Simulation summary

[GGA-PBEsol] B2NP [I-42d], +1% biaxial strain in the (110) plane: out-of-plane strain ε⊥ for the (110) orientation = -0.273 %
[GGA-PBEsol] CuAu-ordered GaAlAs2 [P-4m2], +2.4% biaxial strain in the (110) plane: out-of-plane strain ε⊥ for the (110) orientation = -2.397 %